Computed values

Ca3Mg in Pm-3m by GGA-PBEsol -> length of lattice vector a 5.205 Å, mass density 1.702 g/cm3, mean nearest-neighbour distance 3.681 Å